crystal  symmetry  method  net magnetization [μB/atom]
Gd2Ir3BeSi4  P-4m2  r²SCAN  0.00